Calculations on a rearranged form of bare β-Ga2O3(010), after replacing 7.3 O per nm² by 2 F each (1.37 nm² cell) with r²SCAN+rVV10 (remark: a rebuilt layer, which a real surface needn't reach) yield an average Bader charge on added F atoms coordinated to 2 Ga of -0.75 e and a mean bonded F-Ga interatomic distance, added F attached to 2 Ga of 1.907 Å.

Calculations on a freestanding (01-12)-oriented α-Al2O3 (corundum structure, R-3c) film 8 cation layers thick (1 adsorbed H2O per face per 24 Å² surface unit cell, indices based on a 4.8 × 4.8 × 13.0 Å unit cell) with r²SCAN+rVV10 (remark: not checked against measurements) yield a mean nearest-neighbor cation–anion distance in cation layer 1 from the surface (two-face average) of 1.876 Å, a mean nearest-neighbor cation–anion distance in cation layer 2 from the surface (two-face average) of 1.905 Å, a mean nearest-neighbor cation–anion distance in cation layer 3 from the surface (two-face average) of 1.896 Å and a mean nearest-neighbor cation–anion distance in cation layer 4 from the surface (two-face average) of 1.899 Å.

Calculations on gaseous CHCF (10 Pa diluted in 100 Pa N2) with unimolecular rate theory on r²SCAN-D4//PBE0-D3(BJ) (remark: the same calculation in ωB97M-V missed its lab check on main-group rates; faster routes may be missing) yield a lg(k_upper / s⁻¹) at 100 °C, one-step unimolecular decomposition, sum over channels of -60.2, a lg(k_upper / s⁻¹) at 200 °C, one-step unimolecular decomposition, sum over channels of -44.7, a lg(k_upper / s⁻¹) at 300 °C, one-step unimolecular decomposition, sum over channels of -34.6 and a lg(k_upper / s⁻¹) at 400 °C, one-step unimolecular decomposition, sum over channels of -27.6.

With LAK ΔSCF on r²SCAN geometries, we obtain for an O atom (neighbours Ga at 1.81 Å (which has 4 O), Ga at 1.85 Å (4 O), Zn at 1.99 Å (5 O)) in amorphous indium gallium zinc oxide with an atomic ratio of In:Ga:Zn = 1:4:1 (sample 1, generated by quenching, no defect introduced) (remark: not checked against measurements; a learned potential made the glass) an oxygen 1s core-level binding energy minus its mean value in the film without defects of 0.51 eV.

With HSE06-D3//r²SCAN+rVV10, we obtain for ClF3 adsorbed on amorphous InGaZnO4 with 6.9 OH per nm² (coverage 0.86 per nm², intact) (remark: not checked against measurements; one small patch, and a learned potential made the glass; the surface is metastable, as it has a lower form; at best metastable, as a reacted form is lower in r2SCAN+rVV10) an adsorbate binding energy Eb (more negative = stronger binding) of -0.88 eV.

Calculations on the dipolar dissociation (DD) channel e⁻ + HfH2Cl2 → Cl⁻ + [HfH2Cl]⁺ + e⁻ (gas phase) with CCSD(T)//ωB97X-D3(BJ) (remark: not checked against measurements) yield a 0 K thermochemical threshold energy of 9.40 eV.

With B2GP-PLYP-D3(BJ)//ωB97X-D3(BJ), we obtain for gaseous RuO2(OH) (name: hydroxodioxoruthenium) a relative electronic energy of the quartet state (doublet = 0) of 0.94 eV.

Calculations on the reaction Mo(CH2CHCH2)Cp(CO)2(g) + 18 N2O(g) → Mo(s) + 10 CO2(g) + 5 H2(g) + 18 N2(g) with CCSD(T) with measured sublimation enthalpies yield a reaction enthalpy at 298 K of -55.22 eV.

Calculations on a short-circuited Cr(001)/BaTiO3(001)/Cr(001) capacitor with a tetragonal P4mm film (16 cation planes thick, ending in TiO2 below and BaO above, bcc Cr strained to fit the film, single domain, polarized away from the top interface, planes counted from the interface that the polarization points away from) with r²SCAN+rVV10 (remark: not checked against measurements; an interface reacted) yield a cation ⟨q_Bader⟩ in cation layer 1 of 1.45 e, a cation ⟨q_Bader⟩ in cation layer 2 of 2.19 e, a cation ⟨q_Bader⟩ in cation layer 3 of 1.56 e, a cation ⟨q_Bader⟩ in cation layer 4 of 2.24 e, a cation ⟨q_Bader⟩ in cation layer 5 of 1.56 e and a cation ⟨q_Bader⟩ in cation layer 6 of 2.27 e.

With ωB97X-D3(BJ), we obtain for gaseous ZnH(NEtMe) (name: (ethylmethylamido)hydridozinc) a distance between the central Zn atom and a coordinating H atom of 1.524 Å, a Zn–N distance of 1.819 Å and an angle between the Zn–H and Zn–N bonds of 178 deg.

Calculations on gaseous AgO⁺ (triplet, cation of: silver monoxide) with ωB97X-D3(BJ) yield an Ag–O distance of 2.340 Å.

With RPBE + defect scattering theory, we obtain for a Sb(Mo) center in MoSi2 (space group I4/mmm) (remark: not checked against measurements; only the initial slope, as a whole at.% may add far less; may not be converged with the cell's size) a Tr(Δρ0)/(3c) (c → 0) of 503 μΩ cm per at.%.

With HSE06 on r²SCAN geometries, we obtain for an In atom (bonded to 5 O; 3.00 Å from the defect) at an O vacancy holding one H (charge -1; as H on metal; the missing O was bonded to 1 In and 2 Ga; nearest metals Ga at 1.7 Å, Ga at 1.9 Å, In at 2.0 Å, In at 3.2 Å and Ga at 3.2 Å) in amorphous indium-gallium oxide (3:1 In:Ga) (remark: such values missed their lab check, which had only other elements; a learned potential made the glass; it may ionize in a larger cell; metals trap two of the electrons, and in HSE06 such forms are almost never as stable as charge +1) a ¹¹⁵In quadrupole coupling C_Q (eQV_zz/h) of -185 MHz.

With PBEsol ΔSCF on HSE06 geometries, we obtain for a Ga atom (bonded to 3 N at 1.98 to 2.01 Å; 0.0 Å from the defect's centre; 0.6 Å into the GaN from the interface at the Ga face (0001) of GaN) at a Ga dangling bond (backed by three N) (charge 0; spin moment 1 μB; 0.6 Å into the GaN from the interface at the Ga face (0001) of GaN) in a stack of SiO2 on the polar faces of GaN (remark: atoms' shifts narrowly missed their lab check; one small model of the interface) a Ga 2p core-level shift in the initial-state approximation, relative to the average for atoms inside the GaN in the absence of the defect of -0.13 eV and a ΔEB(Ga 2p), final-state component, referred to the average line inside the GaN in the defect-free structure of -0.16 eV.

Calculations on SiI3OCH(CH2N(CH3)2)(CH3) adsorbed on a silicon-terminated NiSi2(111) slab with rev-vdW-DF2 (remark: this method missed its lab check on binding energies) yield a Gibbs adsorption energy within the harmonic approximation at 200 °C and 10 Pa of 0.26 eV, a Gibbs adsorption energy within the harmonic approximation at 300 °C and 10 Pa of 0.58 eV and a Gibbs adsorption energy within the harmonic approximation at 400 °C and 10 Pa of 0.90 eV.

With B2GP-PLYP-D3(BJ)//ωB97X-D3(BJ), we obtain for dissociative electron attachment to gas-phase MoBr(CO)2 producing MoBr(CO)⁻ and CO (remark: not checked against measurements; a ground state's spin is unsure) a 0 K thermochemical threshold energy of 0.06 eV.

With r²SCAN+rVV10, we obtain for the reaction N-H* + SiH2Cl2 → N-SiHCl2* + H2 (first ligand exchange) on NH2/NH-terminated β-Si3N4(0001) (6.0 and 6.0 nm⁻², respectively) (calculated in a cell of 1.50 square nanometers) (remark: other bonds change too) a position of the slab's highest filled level on the vacuum scale following the reaction and release of any volatile product of -4.79 eV, a vacuum-referenced LUMO level of the slab after the step and desorption of any gaseous product of -0.76 eV and a post-step minus pre-step surface dipole moment per cell (outward positive, any released gas excluded) of -0.45 e Å.

With PBEsol on r²SCAN geometries, we obtain for an added aluminum atom in amorphous SiO2 of normal density made by bond switching (defect charge 0, ensemble average over cells) (remark: not checked against measurements; the glass is a bond-switching model) a diffusion barrier for 10 Å of travel starting at the global-minimum site of 2.32 eV.

With r²SCAN+rVV10, we obtain for PH3 adsorbed on the clean W(110) surface (molecular adsorption, coverage 0.88 nm⁻²) (remark: at best metastable, as a reacted form is lower in r2SCAN+rVV10) a d_min(P_ads-W_surf) of 2.47 Å and a largest Δr(P–H) upon adsorption of -0.004 Å.

Calculations on HfCp2Cl2 adsorbed on bare β-Mo2N(001) (coverage 0.69 per nm², reacted: split into HfC10H10Cl (on Mo) and Cl (on Mo), 1 Hf-Cl bond opened) with vdW-DF2 (remark: the same calculation in r2SCAN+rVV10 missed its lab check; the surface is metastable, as it has a lower form; other products may be lower) yield a reactive adsorption energy relative to the gas-phase molecule (negative = exothermic) of -1.24 eV.

With hybrid DFT (HSE06), we obtain for threefold-coordinated Si atom bonded to two Si and one O, close to the interface of HfO2/SiO2 on Si(001) (0.5 Å into the Si from interface 4, the lower (001) face of Si against SiO2, total charge +1, reaction: Si-H + H on an anion → bare Si + H2) (remark: one path at one site in one model; the reactants have a lower arrangement; this method missed its lab check) an ETS − EIS of 0.90 eV and a reaction energy of 0.32 eV.

With r²SCAN+rVV10//rev-vdW-DF2, we obtain for the Ru(C5H5)2 crystal (molecular crystal in the Pnma structure, primitive cell containing 4 formula units) (remark: the same calculation in rev-vdW-DF2 missed its lab check on differences between like compounds; melting and decomposition are ignored) a log10 of the vapor pressure in Pa at 25 °C of -1.4, a log10 of the vapor pressure in Pa at 75 °C of 0.9, a log10 of the vapor pressure in Pa at 125 °C of 2.5 and a sublimation temperature at 1 Torr vapor pressure of 385 K.

Calculations on Si segregated at the Σ3 (112)[1-10] symmetric tilt grain boundary in fcc Cu (substituted for the most compressed Cu atom, one solute atom per 0.63 nm² of grain boundary) with DFT (r2SCAN) (remark: this method missed its lab check) yield a solute segregation energy, referenced to a substitutional site in bulk Cu (negative values favour segregation) of -0.16 eV.

Calculations on an O atom (bonded to 2 In and 2 Zn; 2.99 Å from the defect) at an O vacancy holding one H (charge +1; as H on metal; the missing O was bonded to 1 In, 1 Ga and 1 Zn; nearest metals Ga at 1.6 Å, Zn at 2.0 Å, In at 2.4 Å, Zn at 3.5 Å and Zn at 3.7 Å) in amorphous indium gallium zinc oxide with an atomic ratio of In:Ga:Zn = 2:1:2 with LAK on r²SCAN geometries (remark: such values missed their lab check; a learned potential made the glass) yield a C_Q (e²qQ/h) of ¹⁷O of -2.97 MHz.